Simulation summary

rev-vdW-DF2 predicts that CH3C(C)CH* dissociation to CH3CC* + CH* on RuAl(100)-Al has a stretched C–C distance of the dissociating bond in the transition state of 2.25 Å, a rigid-slab imaginary frequency at the first-order saddle point, given as a positive number of 300 1/cm, a net QTAIM charge on the adsorbate in the transition state of -3.35 e and an E_ZPE(TS) − E_ZPE(IS) of -0.15 eV.
r2SCAN+rVV10 predicts that the reaction Hf-O + HF → Hf-F + H-O of one molecule with one Hf-O bond in amorphous HfO2 (at one 1.92 Å bond picked for a low transition state and for a low product, with the attacked Hf bonded to 7 O, and the leaving O to 2 Hf at an angle of 113° to the bond) (remark: a learned potential made the glass; other bonds change too; the molecule falls apart with no barrier; the attacked bond doesn't fully break) has a zero-point contribution to the energy of reaction (referenced to the isolated molecule and pristine glass) of 0.11 eV.